{"compound": "In2GaAsP2", "space_group": "Cc, No. 9", "method": "r²SCAN", "remark": "doubtful: it includes the strain energy of another functional's geometry", "energy of mixing from Ga3AsP2 and In3AsP2 in the Cmc21 structure [meV/atom]": 6.355}